First-principles data

Within r2SCAN meta-GGA, distorted 1T-NbTe2 (-1% biaxial strain in the (100) plane) is found to have a DOS within ~0.2 eV of E_F of 0.411 states/eV per atom.
Ba4SiGe3 (Cm) (-1.6% uniaxial strain along [010]) was studied in r2SCAN meta-GGA, where its DOS within ~0.2 eV of E_F equals 0.285 states/eV per atom, its strain energy per atom equals 1.591 meV atom⁻¹ and its applied uniaxial stress (σ > 0 for tension) equals -0.983 GPa.